r²SCAN gives the nearest metal to an H on metal at an O vacancy holding two H (charge +2) in low-density a-InGaZnO₄ (ρ = 4.75 g/cm³) (remark: such values missed their lab check; a learned potential made the glass) an average magnitude of C_Q(⁷¹Ga) over 6 such Ga sites of 17.7 MHz, an absolute ⁷¹Ga C_Q (lowest of 6 sites where that metal is Ga) of 10.9 MHz, a largest magnitude of the ⁷¹Ga quadrupole coupling constant C_Q over 6 sites where the metal is Ga of 32.3 MHz and a 1σ site-to-site scatter of the unsigned ⁷¹Ga quadrupole coupling C_Q (e²qQ/h) for 6 sites where the atom in question is Ga of 7.9 MHz.